Simulation summary

Calculations on monoclinic C$_5$H$_{12}$AlN (space group P2$_1$/c) with r²SCAN+rVV10 yield an elastic modulus c$_{46}$ of -1.9 GPa. With r²SCAN+U, we obtain for monoclinic PdNiO$_3$ (space group C2/c) (remark: elastically unstable) an elastic modulus c$_{46}$ of 9.1 GPa. With r2SCAN, we obtain for monoclinic Ga$_5$Cu$_2$Mg$_4$ (space group P2/m) an elastic modulus c$_{46}$ of 2.2 GPa. With r²SCAN+U, we obtain for NaFeF3 (space group Cmcm) an elastic modulus c$_{44}$ of 20.6 GPa, an elastic modulus c$_{55}$ of 16.9 GPa and an elastic modulus c$_{66}$ of 33.6 GPa.